ordered In0.25Al0.75(0001) surface (space group P63/mmc, no. 194), 10.3 Å slab
functional: PET-OMAD-S (machine-learned potential)
surface formation energy: 0.67 J/m²

Ni (space group Fm-3m), (001) surface, 5.3 Å film
functional: WC
remark: doubtful: it includes the strain energy of another functional's geometry
surface formation energy: 2.60 J/m²
experiment: Ni (Fm-3m): mean surface energy = 2.28 J/m² (crystal-vapor)

Rb2LiFeF6(11-20) surface (space group P-3m1, no. 164), 6.1 Å slab
functional: MACE-MPA-0+D3(BJ) (machine-learned potential)
surface formation energy: 0.40 J/m²

silver cobalt oxide(11-20) surface (space group R-3m, no. 166), 5.7 Å slab
functional: PBEsol
surface formation energy: 1.50 J/m²

orthorhombic indium monosulfide(001) surface, 3.9 Å slab
functional: MACE-MPA-0+D3(BJ) (machine-learned potential)
surface formation energy: 0.29 J/m²

CoPtSi2 (space group P21), (001) surface, 9.6 Å film
functional: MACE-MPA-0 (machine-learned potential)
surface formation energy: 1.25 J/m²

chalcopyrite AgGaS2 (space group I-42d), (110) surface, 4.0 Å film
functional: PBE
remark: doubtful: it includes the strain energy of another functional's geometry
surface formation energy: 0.26 J/m²

rock-salt tin monoselenide(001) surface (space group Fm-3m, no. 225), 6.0 Å slab
functional: RPBE
surface formation energy: 0.06 J/m²

alpha-lithium gallate(11-20) surface, 8.7 Å slab
functional: PBE
remark: doubtful: it includes the strain energy of another functional's geometry
surface formation energy: 1.44 J/m²

perovskite lutetium chromite(100) surface, 5.5 Å slab
functional: PBEsol
remark: not the ground state
surface formation energy: 1.65 J/m²

Zr2InC MAX phase(11-20) surface, 5.0 Å slab
functional: r²SCAN+rVV10
remark: doubtful: it includes the strain energy of another functional's geometry
surface formation energy: 2.26 J/m²

Mn4Cu(10-11) surface (space group R-3m, no. 166), 8.5 Å slab
functional: PBEsol
remark: doubtful
surface formation energy: 3.28 J/m²